DFT results

RPBE//rev-vdW-DF2 gives the reaction Ti(CH3CH(CH3)O)4* → Ti(CH3CH(CH3)O)3* + CH3CH(CH3)O* on Al-terminated Al3Ti(110) an activation barrier relative to the adsorbed reactant of 0.60 eV and a transition-state level on the energy profile, with the gas-phase reactant as zero of 0.27 eV.
ωB97M-V//ωB97X-D3(BJ) gives gaseous Ta(NEt2)3 (name: tris(diethylamido)tantalum) (remark: not checked against measurements; more diffuse functions might bind the anion more; the ion is at best metastable) an adiabatic electron affinity EA_ad of -0.14 eV.